DFT results

HSE06 gives the (Y_Hf–Mg_Hf) defect complex in monoclinic hafnium(IV) oxide a (0/-1) defect level above the top of the valence band of 1.02 eV, a (0/-1) defect level below the bottom of the conduction band of 4.66 eV, a (-1/-3) defect level above the top of the valence band of 1.60 eV and a (-1/-3) defect level below the bottom of the conduction band of 4.08 eV. DD-RSH-CAM predicts that the point defect Ga_Al in Zn3GaAlSe6 (R3) has a (+1/0) defect level above the top of the valence band of 0.04 eV and a (+1/0) defect level below the bottom of the conduction band of 3.09 eV. r2SCAN+rVV10 with HSE06 band edges predicts that the point defect V_Ca in Ca2BiF (P2_1/c) (4e site at (0.04, 0.24, 0.38), most favorable growth conditions for the defect) (remark: further charges may be stable) has an energy of formation for net charge -1 with the electron chemical potential at the VBM of 2.17 eV and an energy of formation for net charge -2 with the electron chemical potential at the VBM of 2.50 eV. HSE06 gives migration of the Se_As–V_As pair in zinc-blende boron monoarsenide (neutral charge state) (remark: In r2SCAN the search met a form with two or more host atoms on other elements' sites, 4.9 eV under the path's top; The r2SCAN search in 64 sites also met a path whose top is at only about 6.1 eV; The program warned of unstable_filling at the lowest form or on the highest hop, so an electronic state may not be the lowest; At the highest saddle the closed shell isn't the lowest electronic state) an energy barrier for three-dimensional migration of 6.72 eV.